r2SCAN gives La2YScO6 (space group R3) a cell volume per atom of 15.2 Å³/atom.